Calculated properties

PBEsol gives cubic CdCr2Se4 (cadmium chromium selenide) in Fd-3m, No. 227 (using the CdCr2S4 cell parameters) a mean distance to the nearest neighbour of 2.411 Å and a mean distance from the Se site to its 4 nearest neighbours of 2.416 Å. r²SCAN+D3(BJ) predicts that Bi2Se in P-3m1 (+1.5% shear strain between [11-20] and [1-100]) (remark: doubtful: the k-mesh, or the interpolation on it, may be too coarse) has a mean distance to the nearest neighbour of 2.966 Å, a shortest distance from Se to its first shell of neighbours of 2.891 Å and a longest distance from Se to its first shell of neighbours of 3.095 Å. r2SCAN gives monoclinic C7Ge5 in Cm, No. 8 ((001) biaxial strain, ε_∥ = -3.6%, ε_⊥ = 0) a mean distance to the nearest neighbour of 1.740 Å, a shortest distance from C to its first shell of neighbours of 1.547 Å and a longest distance from C to its first shell of neighbours of 1.943 Å. r2SCAN gives trigonal Ti2C (dititanium carbide) in P-3m1, No. 164 (using the Zr2C cell parameters) a mean distance to the nearest neighbour of 2.214 Å and a mean distance from the Ti site to its 3 nearest neighbours of 2.214 Å. PBEsol predicts that Ru4Ni5 in I4/m (on the lattice of Fe4Ni5) has a mean distance to the nearest neighbour of 2.374 Å and a mean distance from the Ru site to its 13 nearest neighbours of 2.558 Å. r2SCAN predicts that NiAu2Sn4 in R-3m (on the lattice of PdAu2Sn4) has a mean distance to the nearest neighbour of 2.712 Å and a mean distance from the Ni site to its 8 nearest neighbours of 2.722 Å. PBEsol gives monoclinic F5GaGe in C2/c, No. 15 (using the SnGaF5 cell parameters) a mean distance to the nearest neighbour of 1.918 Å and a mean distance from the Ge site to its 4 nearest neighbours of 2.088 Å. HSE06 predicts that orthorhombic ordered Cd0.5Zn0.5Se0.875Te0.125 in Pmm2, No. 25 (+1.5% [001]/[100] shear strain) has a mean distance to the nearest neighbour of 2.536 Å, a shortest distance from Te to its first shell of neighbours of 2.609 Å and a longest distance from Te to its first shell of neighbours of 2.780 Å. r2SCAN predicts that rhombohedral C7GePb2Si6 in R3m, No. 160 (using the Sn2Si6C7Ge cell parameters) has a mean distance to the nearest neighbour of 1.948 Å and a mean distance from the Pb site to its 4 nearest neighbours of 2.158 Å. r2SCAN gives tetragonal W2Zr3 in I4/mmm, No. 139 (ε = +1.6% along [001], all other strain components zero) a mean distance to the nearest neighbour of 2.859 Å, a shortest distance from W to its first shell of neighbours of 2.833 Å and a longest distance from W to its first shell of neighbours of 2.963 Å. PBEsol gives monoclinic Ge4NiPt7 in C2/m, No. 12 (using the Co7NiGe4 cell parameters) a mean distance to the nearest neighbour of 2.349 Å and a mean distance from the Pt site to its first shell of neighbours of 2.575 Å. r2SCAN predicts that orthorhombic Cu3Mo13 in Amm2, No. 38 (+0.75% [100]/[001] shear strain) has a mean distance to the nearest neighbour of 2.643 Å, a shortest distance from Mo to its first shell of neighbours of 2.661 Å and a longest distance from Mo to its first shell of neighbours of 3.177 Å. r2SCAN predicts that In5Al2Sb7 in I-4m2 (on the lattice of Ga5Al2Sb7) has a mean distance to the nearest neighbour of 2.654 Å and a mean distance from the In site to its 4 nearest neighbours of 2.696 Å. r2SCAN gives trigonal Fe2PtV3 in P3m1, No. 156 (using the Mn3Fe2Pt cell parameters) a mean distance to the nearest neighbour of 2.538 Å and a mean distance from the V site to its 12 nearest neighbours of 2.688 Å. r2SCAN predicts that tetragonal Bi2ClLaO4 in P4/mmm, No. 123 ((001) biaxial strain, ε_∥ = +1%, ε_⊥ = 0) has a mean distance to the nearest neighbour of 2.442 Å, a shortest distance from Cl to its first shell of neighbours of 3.462 Å and a longest distance from Cl to its first shell of neighbours of 3.995 Å. r2SCAN gives monoclinic ordered MgGeP1.5As0.5 in Pm, No. 6 (ε = -3% along [001], all other strain components zero) a mean distance to the nearest neighbour of 2.350 Å, a shortest distance from Ge to its first shell of neighbours of 2.214 Å and a longest distance from Ge to its first shell of neighbours of 2.559 Å. r2SCAN predicts that hexagonal ordered Lu2In0.5Ga0.5N in P-6m2, No. 187 (using the Y4InGaN2 cell parameters) has a mean distance to the nearest neighbour of 2.615 Å and a mean distance from the Lu site to its 3 nearest neighbours of 2.423 Å. PBEsol gives tetragonal Co2PtSc in P4/mmm, No. 123 (90° spin-spiral state) a mean distance to the nearest neighbour of 2.663 Å. r2SCAN predicts that Ni3Pb4 in C2/m (on the lattice of Ni3Sn4) has a mean distance to the nearest neighbour of 2.571 Å and a mean distance from the Pb site to its first shell of neighbours of 2.677 Å. r2SCAN gives tetragonal IrLaPdSb2 in P4/nmm, No. 129 (ε = -4.5% along [001], all other strain components zero) a mean distance to the nearest neighbour of 2.743 Å, a shortest distance from Ir to its first shell of neighbours of 2.539 Å and a longest distance from Ir to its first shell of neighbours of 2.586 Å. r2SCAN predicts that tetragonal Al2CoNi5 in I4/mmm, No. 139 (using the Ni5PtAl2 cell parameters) has a mean distance to the nearest neighbour of 2.534 Å and a mean distance from the Co site to its 12 nearest neighbours of 2.549 Å. PBEsol gives cubic BeFe2Si in Fm-3m, No. 225 (using the CoFe2Si cell parameters) a mean distance to the nearest neighbour of 2.388 Å and a mean distance from the Be site to its 8 nearest neighbours of 2.388 Å. HSE06 predicts that AuRhGeS4 in Imma (-2.25% biaxial strain in the (100) plane, other dimensions held) has a mean distance to the nearest neighbour of 2.339 Å, a shortest distance from Au to its first shell of neighbours of 2.365 Å and a longest distance from Au to its first shell of neighbours of 2.412 Å. PBEsol gives orthorhombic Fe3MnNi8 in Fmmm, No. 69 (+4.5% [001]/[010] shear strain) a mean distance to the nearest neighbour of 2.420 Å, a shortest distance from Mn to its first shell of neighbours of 2.445 Å and a longest distance from Mn to its first shell of neighbours of 2.565 Å.